Simulation summary

- Li2NbBiO6 in R3, -1% uniaxial strain along [0001]: DFT-LDA average electron effective mass 0.61 m0
- ScCu2GaO4 in P-3m1: LDA+U calculated minimum direct energy gap 2.199 eV